Computed values

Cl₆MgNa₄ (space group R3̄c) was studied in r²SCAN, where its density equals 2.20 g/cm³, its energy above competing phases equals 60 meV/atom and its cohesive energy equals 3.32 eV/atom.
Within HSE, AsInTe₂Zn₂ (space group Imm2) is found to have a computed least direct gap of 1.54 eV.
Ca₃O₇Sn₂ (space group Amm2) was studied in r²SCAN, where its volume equals 13.2 Å³ per atom.
chalcopyrite GeN₂Zn (start: r²SCAN) was studied in GW (G₀W₀@r²SCAN), where its computed band gap equals 3.21 eV. When GeN2Zn (Pna21) is measured, the band gap is 3.4 eV (direct).
Within r²SCAN+rVV10, Ge₄Nb₁₆RbTe₁₆ (space group C2/m) is found to have a net magnetic moment of 0.00 μB per atom.
Within r²SCAN, the (11-20) surface of BaSr3Te2Se2 (space group R3m) is found to have a surface energy of 0.67 J/m².
AlGeHSr (space group P3m1) was studied in the study of doping limits (r²SCAN, against HSE06's band edges), where its p-type doping limit above the valence-band top equals 0.55 eV and its n-type doping limit below the conduction-band bottom equals -0.20 eV.
Within r²SCAN, Cu₄NiZn (space group P6̄) is found to have a net magnetic moment of 0.00 μB per atom.
Within HSE, InS₆Y₃ (space group Ia3̄) is found to have a computed least direct gap of 1.85 eV and a computed band gap with spin-orbit coupling of 1.82 eV.
CaGe₃ (space group R3̄m) was studied in r²SCAN+rVV10, where its density equals 4.69 g/cm³, its energy above competing phases equals 41 meV/atom, its cohesive energy equals 3.99 eV/atom and its states at Fermi level equals 0.09 per eV per atom.
GaSbSe (space group Pbam) was studied in HSE, where its computed least direct gap equals 1.77 eV and its computed band gap with spin-orbit coupling equals 1.61 eV.
As₃Sn (space group R3̄m) was studied in r²SCAN, where its density equals 5.84 g/cm³, its energy above competing phases equals 0 meV/atom, its cohesive energy equals 3.01 eV/atom and its states at Fermi level equals 0.22 per eV per atom.
BiFeO4 (space group P2/c) was studied in r²SCAN+U, where its bulk modulus equals 166 GPa.
rocksaline MgMoN₂ was studied in a fit to the RPA's screening (on r²SCAN's bands), where its inverse range of the screening equals 1.50 Å⁻¹.
Within r²SCAN, Hf₂O₅Pb (space group P1̄) is found to have a volume of 13.7 Å³ per atom.
the MgO₆SrTaY (11̄2) surface (space group P1̄) was studied in r²SCAN, where its surface energy equals 1.32 J/m².